Simulation summary

According to HSE06+D3, Pt2S3Se (Cm) has a mean layer spacing of 5.181 Å.
At the PET-OMat-S (machine-learned potential) level, La3Cu4AlIn3 (R3m) shows a G_Hill of 21.78 GPa, a VRH Young's modulus of 58.98 GPa, a highest Gamma-point phonon wavenumber of the calculated cell of 326.7 cm-1, a mixing enthalpy with respect to I-43m La₃Cu₄Al₄ and I-43m La₃Cu₄In₄ of 2.887 meV atom⁻¹, a Poisson's ratio (Hill) of 0.354 and a longitudinal sound velocity vl (polycrystalline) of 3.731 km s⁻¹.
According to DFT (r2SCAN), the (100) face of ordered Rb₀.₈K₀.₂F (No. 87) (t_film = 8.8 Å) has an electron affinity (EA) of 0.37 eV.
According to r2SCAN+SOC, the (101) face of Mg₅Pd (No. 123) (t_film = 12.4 Å) has an electronic DOS in a window of about ±0.2 eV centered on the Fermi energy of 0.364 states/eV per atom.
At the DFT (PBEsol) level, LaAg₂AlIn (No. 123) shows an electronic DOS in a window of about ±0.4 eV centered on the Fermi energy of 0.631 states/eV per atom.
According to hybrid DFT (HSE06), CdZn₆S₇ (No. 5) has a theoretical largest Eg near the Fermi energy of 3.053 eV and a theoretical energy gap between occupied and unoccupied states of 3.053 eV.
At the HISS level, the (100) face of Ag₂In₃ (No. 12) (t_film = 4.5 Å) (remark: doubtful: it includes the strain energy of another functional's geometry) shows a surface formation energy of 0.56 J/m2.
According to hybrid DFT (HSE06), Ga substituting for Al in NaAlF4 (P21/m) (1 in 4) has a theoretical largest Eg near the Fermi energy of 8.318 eV and a theoretical energy gap between occupied and unoccupied states of 8.318 eV.